Simulation summary

Compound & Space group & Case & Method & Electron affinity [eV] \\
\hline
(110)-oriented InGaN$_{2}$ surface & I-42d, #122 & d$_{slab}$ = 3.4 Å & HSE06@PBE & 4.0 \\